Calculated properties

compound	space group	theory	ρ_calc [g/cm^3]	energy of cohesion [eV/atom]	D(E_F) [per eV per atom]
CaLaAg₂	Fm3̄m	DFT (r2SCAN)	6.22	3.24	0.787